DFT results

DFT (r2SCAN) predicts that the (311) surface plane of nickel zinc silicide Ni2Zn3Si (Fd-3m) (non-spin-polarized) has a surface energy γ of 1.60 J/m^2.
DFT (r2SCAN) predicts that the (114) surface plane of manganese cobalt germanide MnCoGe4 (I4/m) has a surface energy γ of 0.83 J/m^2.
hybrid DFT (HSE06) gives Cd4ZnO5 (R3m) an atomic volume of 15.4 Å³/atom.
hybrid DFT (HSE06) predicts that TlCuHfSe3 (Cmcm) has a calculated minimum direct energy gap of 1.30 eV, a calculated band-gap energy (incl. SOC) of 1.21 eV, a density ρ of 7.83 g cm⁻³ and an energy relative to the most stable decomposition products of -11 meV per atom.
DFT (r2SCAN) predicts that Zr3GaN (Cmcm) has a r2SCAN electron-phonon resistivity at room temperature in the lowest-resistivity direction, including any SOC correction of 17.45 uOhm cm.
r2SCAN+rVV10 predicts that the gadolinium palladium silicide GdPdSi3 (I4mm) has a density ρ of 6.70 g cm⁻³, an energy relative to the most stable decomposition products of 73 meV per atom, a cohesion energy of 5.28 eV per atom and a N(EF) of 0.29 per eV per atom.
DFT (r2SCAN) gives HfW3N4 (Pm-3m) a hyperbolic window width ΔE of 0.00 eV, a CIELAB chroma C*ab of 15, a perceptual lightness L* of 90, an a* (redness/greenness) of 5, a color coordinate b* of 15 and a lowest principal plasma energy of 7.54 eV.
DFT (r2SCAN) predicts that ordered ScCd0.25Zn0.75 (P4/mmm) has an atomic volume of 19.3 Å³/atom.
Boltzmann equation in r2SCAN+U, with Cd's mass set to 63.5 predicts that Rb2Cu9CdV6O26 (Pm) (temperature: 300, mass of: Cd, mass: 63.5) (remark: without scattering by spins) has a lattice thermal conductivity along the b axis at room temperature (BTE, r2SCAN+U) with the atomic mass of one element modified of 1.09 W/mK and a κL along c at room temperature (r2SCAN+U BTE, modified mass for one element) of 0.64 W/mK.
hybrid DFT (HSE06) gives SiSe (Cmc21) a calculated minimum direct energy gap of 0.99 eV and a calculated band-gap energy (incl. SOC) of 0.90 eV.
DFT (r2SCAN) predicts that margarosanite (Ca2PbSi3O9) has an electronic contribution to the dielectric constant from r2SCAN of 3.14.
r2SCAN+U gives the dysprosium manganese platinum oxide Dy2MnPtO6 (P2_1/c) a density ρ of 9.42 g cm⁻³ and an energy relative to the most stable decomposition products of 86 meV per atom.
ensemble Monte Carlo (on r2SCAN's valleys corrected by HSE06) gives CuCdAlS3 (Cm) a transient electron drift velocity averaged over the initial 50 nm at 100 kV/cm of 2.14 10⁷ cm/s and an electron drift velocity vd at E = 100 kV/cm of 1.52 10⁷ cm/s.
Boltzmann equation in r2SCAN+U predicts that grattarolaite (Fe3O3(PO4)) has an off-diagonal share of the phonon thermal conductivity at room temperature in an r2SCAN+U BTE calculation of 9.23 % and a mean relative phonon linewidth at room temperature (r2SCAN+U) of 3.0 %.
DFT (r2SCAN) gives CuAl2-type Ta2Ni (I4/mcm) a density ρ of 15.10 g cm⁻³, an energy relative to the most stable decomposition products of -58 meV per atom, a cohesion energy of 7.06 eV per atom and a N(EF) of 0.84 per eV per atom.
hybrid DFT (HSE06) predicts that the tin telluride Sn2Te3 (Pnma) has a calculated minimum direct energy gap of 0.39 eV, a calculated band-gap energy (incl. SOC) of 0.05 eV, a density ρ of 6.12 g cm⁻³ and an energy relative to the most stable decomposition products of 47 meV per atom.
r2SCAN+rVV10 gives the (01-1) surface of Al2Sn4O10(O2) (P-1) a surface energy γ of 0.77 J/m^2.
r2SCAN+rVV10 predicts that Cd2ZnSe2S (Cmc21) has a BTE-calculated LTC along the a axis at room temperature using r2SCAN of 4.63 W/mK, a lattice thermal conductivity along the b axis at room temperature (BTE, r2SCAN) of 5.02 W/mK, a lattice thermal conductivity along the c axis at room temperature (BTE, r2SCAN) of 5.18 W/mK, a Λ at κ_cum/κL = 0.5 (r2SCAN phonon BTE, 300 K) of 203.2 nm, an average lattice thermal conductivity κL at room temperature without isotope scattering (Boltzmann transport equation, r2SCAN) of 5.01 W/mK and a four-phonon scattering fraction for heat-carrying modes at room temperature from the Boltzmann transport equation with r2SCAN of 22.4 %.
Ziman's formula (on r2SCAN's electron-phonon coupling, with PBEsol's spin-orbit correction) gives YPtGa3 (I4mm) a temperature coefficient of the phonon-limited resistivity at room temperature (r2SCAN, with any spin-orbit correction) of 0.347 % per K.
r2SCAN, harmonic gives Mo2BeB (Amm2) (element: Mo) a r2SCAN rms vibrational amplitude of Mo per Cartesian direction at 298 K of 0.047 Å.
r2SCAN, intrinsic part, bands filled at 300 K gives intermetallic Li2ThAu4 (I4/mmm) an unconventional spin Hall conductivity (r²SCAN, spin polarisation along the spin flow) of 95 ħ/e S/cm and a r2SCAN SHC of 220 ħ/e S/cm.
r2SCANh predicts that LiZnAsO4·H2O (Pna2_1) has a formation energy from the elements of -1.55 eV per atom.
DFT (r2SCAN) predicts that the ruthenium tantalum oxide RuTaO4 (I4_1md) (remark: the magnetic order is undecided) has a largest atomic magnetic moment of 0.59 μB, a μ_0M_s of 0.17 T, an absolute value of the spin polarization at EF of 100 % and an energetic preference for ferromagnetism over the lowest-lying alternative ordering of 1 meV per magnetic atom.
BSE on r2SCAN predicts that K4Pd(PO4)2 (P-1) has an oxygen K-edge XANES linear dichroic signal of 4.28 Mb and an E_CBM − E_peak for the first O K-edge XANES peak (BSE) of 3.5 eV.